Calculated properties

With DFT (PBEsol), we obtain for Li₂Ga₂S₃Se (C2) a mean atomic volume of 20.5 A^3/atom.

With DFT-LDA, we obtain for AuSbO₄ (I4̄) a mean atomic volume of 14.4 A^3/atom.

Calculations on PbSnSSe (P2/m) with r²SCAN-L yield a mean atomic volume of 27.2 A^3/atom.

With PET-OMat-S (machine-learned potential), we obtain for 3R-YCuO₂ a mean atomic volume of 15.6 A^3/atom.